Calculated properties

| Compound | Space group | System | Functional | Remark | Result |
|---|---|---|---|---|---|
| trigonal CaMg2As2 | P-3m1 | hydrogen at an interstitial site (H(i)), under the most favorable growth conditions for the defect | r2SCAN with HSE06 band edges | - | energy of formation for net charge +1 with the electron chemical potential at the VBM 1.08 eV; energy of formation for net charge 0 with the electron chemical potential at the VBM 2.22 eV; energy of formation for net charge -1 with the electron chemical potential at the VBM 2.93 eV |
| monoclinic Li2B6O9F2 | Cc | manganese-for-lithium substitution (MnLi), Wyckoff site 4a, (x, y, z) = (0, 0.04, 0), atomic chemical potentials minimizing the defect formation energy | r2SCAN with HSE06 band edges | - | energy of formation for net charge +2 with the electron chemical potential at the VBM -4.42 eV; energy of formation for net charge +1 with the electron chemical potential at the VBM -3.81 eV; energy of formation for net charge 0 with the electron chemical potential at the VBM 2.03 eV; energy of formation for net charge -1 with the electron chemical potential at the VBM 7.57 eV; energy of formation for net charge -2 with the electron chemical potential at the VBM 15.32 eV; energy of formation for net charge -3 with the electron chemical potential at the VBM 22.67 eV |
| CaFe2O4-type BaLa2O4 | - | chlorine-for-oxygen substitution (ClO), 4c position, (x, y, z) = (0.07, 0.25, 0.58), growth chemical potentials minimizing the defect's E_form | r2SCAN with HSE06 band edges | further charges may be stable | energy of formation for net charge +1 with the electron chemical potential at the VBM -2.00 eV |
| La3BeAlS7 | P63 | interstitial H, in the growth that favours it most | r2SCAN with HSE06 band edges | - | energy of formation for net charge +1 with the electron chemical potential at the VBM -0.16 eV; energy of formation for net charge 0 with the electron chemical potential at the VBM 2.31 eV; energy of formation for net charge -1 with the electron chemical potential at the VBM 3.39 eV |